Q: What does r²SCAN give for a neutral Hf vacancy (next to 6 N) in Hf4BN3 (Pm-3m) (32-atom cell, from the pure elements)?
A: The defect formation energy is 2.4 eV.